potassium magnesium hydride K3MgH5 (I4/mcm) | r²SCAN+rVV10 | net magnetic moment 0.00 μB per atom
S3O4Cl6 (C2) | r²SCAN+D4 | net magnetic moment 0.00 μB per atom
Cs-Au-Tl compound CsAu2Tl (Fm-3m) | DFT-r2SCAN | net magnetic moment 0.00 μB per atom
Mn3F8 (P2) | r²SCAN+U+rVV10 | net magnetic moment 1.18 μB per atom